compound & system & method & remark & result \\
\hline
Si(100)-(2×1), with one F on each dimer atom & etch step (*Si)SiF3 + F(g) → *Si• + SiF4(g) (F• breaking the last Si-Si back bond; once the site has reacted with 2 F2; Ge in place of one of the site's Si neighbours), 1.18 nm² cell & rev-vdW-DF2//r2SCAN+rVV10 & not checked against measurements; its electronic state is in doubt & reaction energy with products still adsorbed, relative to the separated reactants -4.80 eV; ΔE_des of the gaseous product 0.37 eV \\
the reaction CHCHCHCHCH* → CHCHCHCH* + CH* on Si-terminated hexagonal MoSi2(10-11) & - & r2SCAN+rVV10//rev-vdW-DF2 & not checked against measurements & ΔE_rxn (species adsorbed separately) -0.23 eV \\
amorphous SiO2 with 4.1 Si-CH3 per nm² & etch step (*O)2Si(CH3)2 + HF(g) + H2O(g) → (*O)SiF(CH3)2 + *OH + H2O(g) (HF breaking the Si-O back bond, with H2O as the proton's relay), at the Si that starts bonded to O at 1.64, O at 1.65, C at 1.84 and C at 1.85 Å, whose 1.65 Å bond breaks, 1.45 nm² cell & rev-vdW-DF2//r2SCAN+rVV10 & not checked against measurements; one patch of a glass that a learned potential made; one site of one small amorphous model & ΔEr for the most favorable site identified (isolated reactants → isolated products) -1.27 eV \\
bare anatase TiO2(001) & etch step HBr(g) → Br (on 1 Ti) + H (on 1 O) (HBr splitting its H-Br bond, starting over Ti and O), 1.28 nm² cell & ωB97M-V//r2SCAN+rVV10 & not checked against measurements & reaction energy ΔEr from the isolated reactants to the product -2.20 eV \\